crystal & system & method & remark & harmonic wavenumber [cm-1] \\
\hline
α-cristobalite SiO2(101) with 4.9 single silanols per nm² & band of the O-H stretch of OH bonded to Si (the lower in wavenumber of 2 such; one mode per cell) at the reacting site after the step Zn-O-H* + HfCl4 → Zn-O-HfCl3* + HCl (earlier: ZnMe2 binds at O-H and loses Me as CH4, then H2O replaces the grafted group's Me with OH, releasing CH4), 1.6 nm² cell & PBEsol & such values missed their lab check in r2SCAN+rVV10; the product may have lower forms & 3611 \\